Calculations on AuW in Pm-3m with WC yield a calculated band gap of 0.00 eV.

With r²SCAN+rVV10, we obtain for SnSeTe in P-3m1 (on the lattice of MoSeTe) a calculated band gap of 0.00 eV.

Calculations on Cs2AgSbCl6 double perovskite in Fm-3m (+2% biaxial strain in the (110) plane) with HSE06@PBE yield a calculated band gap of 2.14 eV.

Calculations on ordered LiGa0.5Al0.5O2 in C2/m with HSE06@PBE yield a calculated band gap of 6.58 eV.